- silicon-rich hydrogenated amorphous silicon nitride (SiN:H) with 13% H (modelled as Si52N56H16), reaction Si-Si + H2 → Si-H + H-Si of one molecule with one Si-Si bond, at one 2.6 Å bond picked for a low transition state, with the attacked Si bonded to 2 N and 2 Si, and the leaving Si to 1 N and 3 Si at angles of 109°, 112° and 126° to the bond: r²SCAN+rVV10 (remark: this method missed its lab check on reaction energies; the glass is a bond-switching model) reaction Gibbs energy at 25 °C and 1 bar partial pressure of each gas 0.39 eV, reaction Gibbs energy at 400 °C and 1 bar partial pressure of each gas 0.90 eV, reaction Gibbs energy at 900 °C and 1 bar partial pressure of each gas 1.59 eV